Simulation summary

[PET-OMAD-S (machine-learned potential)] In4CsBr5 in I4/m: E_f = -0.9 eV atom⁻¹
[DFT-PBEsol] hafnium(IV) silicate in I4_1/a, on the lattice of TiSiO4: total (electronic + ionic) dielectric constant = 14; vs experimental value: unstrained HfSiO4 (amorphous): static permittivity 15
[DFT-PBEsol] Cd4Se3Te in Pmm2: E_f = -0.5 eV atom⁻¹
[DFT-PBEsol] PdCs2F6 in P-3m1, at 5 GPa: lowest q = 0 optical phonon frequency ν_opt (minus sign if imaginary) = 77.15 cm-1, orientationally averaged electronic relative permittivity εr,∞ = 3.023, isotropically averaged refractive index n(λ → ∞) = 1.739, signed birefringence (nε − nω) = -0.029
[DFT (r2SCAN)] ScZr2ZnN in P4/mmm: E_f = -1.0 eV atom⁻¹
[rVV10] tungsten(V) oxytribromide in C2/m, +1% uniaxial strain along [100]: cell volume per atom = 25 Å³/atom
[hybrid DFT (HSE06)] CdPb2S2Se in P-3m1: average electron effective mass = 0.26 mₑ
[SCAN] Zr2Hf2C in P4/mmm: cell volume per atom = 19 Å³/atom
[TM] ordered WTaS3.5Se0.5 in P3m1: density of states within about 0.4 eV of the Fermi energy = 0.336 states/eV per atom
[DFT-PBEsol] InNi2PdSb in P3m1, at 5 GPa: density of states within about 0.2 eV of the Fermi energy = 0.507 states/eV per atom
[MN12-SX] Ba3Fe2PbO9 in P-3m1 (remark: not the ground state): highest spin moment of any atom = 3.712 Bohr magnetons
[hybrid DFT (HSE06)] zircon-type yttrium vanadate, +1.5% shear strain between [001] and [100]: mean nearest-neighbour distance = 1.796 angstrom, smallest first-neighbour distance of yttrium = 2.304 angstrom, first-shell Y bond distance (max.) = 2.444 angstrom
[PET-MAD-S 1.6 (machine-learned potential)] ordered Cd0.8Hg0.2S0.2Se0.8 in R3m, +1.6% biaxial strain in the (0001) plane: cell volume per atom = 29 Å³/atom
[hybrid DFT (HSE06)] LuAlTa2O8 in Imm2: calculated band gap = 4.4 eV
[DFT-PBEsol] ThCs2Cl4IBr in Cm: bulk modulus K = 10 GPa
[DFT-PBEsol] TlKSSe in I2_12_12_1 (remark: without LO-TO splitting): highest phonon wavenumber at q = 0 (without LO–TO splitting) = 288 cm-1
[MS1] NiPtGe in F-43m: E_f = -0.3 eV atom⁻¹
[r2SCAN+SOC] AuPd2Zr in I4/mmm, at 20 GPa: density of states within about 0.2 eV of the Fermi energy = 0.292 states/eV per atom, average Fermi velocity = 6.312 10⁵ m/s
[WC] Ga3NiLa4 in Pmm2: density of states within about 0.2 eV of the Fermi energy = 1.013 states/eV per atom
[DFT (LDA)] Li2AgAuHfS4 in I222: average electron effective mass = 0.33 mₑ
[DFT-PBEsol] TiSc2Se4 in Cmmm (remark: without LO-TO splitting): highest phonon wavenumber at q = 0 (without LO–TO splitting) = 283 cm-1
[hybrid DFT (HSE06)] TlRbS2 in P-6m2: cell volume per atom = 33 Å³/atom
[DFT (r2SCAN)] half-Heusler PdYSb: unit-cell parameter a = 6.577 angstrom, theoretical density = 7.402 g/cc, mean nearest-neighbour distance = 2.848 angstrom, smallest first-neighbour distance of palladium = 2.848 angstrom, first-shell Pd bond distance (max.) = 2.848 angstrom; vs experimental value: a = 6.497 Å (MgAgAs type (half-Heusler))
[r2SCAN0] Mg2Ba3As4 in C2/m, at 1.5 GPa: calculated band gap = 1.0 eV
[DFT (r2SCAN)] ScLiK2I2Br4 in I4/m, +0.75% biaxial strain in the (110) plane: unit-cell parameter a = 7.357 angstrom, lattice constant c = 11.99 angstrom, theoretical density = 3.600 g/cc, mean nearest-neighbour distance = 2.889 angstrom, smallest first-neighbour distance of lithium = 2.708 angstrom, first-shell Li bond distance (max.) = 3.061 angstrom
[DFT-PBEsol] ordered BaS0.5Te0.5 in R3m (remark: without LO-TO splitting): highest phonon wavenumber at q = 0 (without LO–TO splitting) = 181 cm-1
[DFT-PBEsol] ordered Mg0.2Cd0.8Se0.6S0.4 in C2 (remark: doubtful): total (electronic + ionic) dielectric constant = 10
[HISS] ZnBa2F6 in P-3m1, +0.75% uniaxial strain along [0001]: calculated minimum direct energy gap = 9.453 eV
[DFT (r2SCAN)] NbZrF6 in Fm-3m (remark: doubtful): mean nearest-neighbour distance = 2.068 angstrom, mean distance between the zirconium site and the 6 closest atoms = 2.065 angstrom
[hybrid DFT (HSE06)] CdBeSi2As4 in I-4, -2.25% uniaxial strain along [001]: ⟨ε⊥⟩ = 0.742 %
[hybrid DFT (HSE06)] Hg3Ni2Zr in P6/mmm: E_f = 0.2 eV atom⁻¹
[DFT (r2SCAN)] Cd5PbSe6 in C2/m: mean distance between the cadmium site and the 6 closest atoms = 2.862 angstrom